| Compound | Symmetry | Theory | Lattice parameter a [Å] | b lattice parameter [Å] | Lattice parameter c [Å] |
|---|---|---|---|---|---|
| Mg$_{2}$Zn$_{5}$O$_{7}$ | Imm2, No. 44 | r²SCAN | 3.224 | 22.51 | 4.554 |